First-principles data

According to PBEsol ΔSCF on r2SCAN+rVV10 geometries, a surface Al atom (bonded to 3 O, and to N of the adsorbate; 0.3 Å above the adsorbate-free surface's top heavy atom; one of 3 alike) beside intact adsorbed Hf(NEtMe)4 on clean α-Al2O3(0001) surface (at a coverage of 0.73/nm²) (remark: its lab check passed, but had no case like this) has an Al 2p3/2 relative binding energy (substrate line set to zero) of -0.59 eV.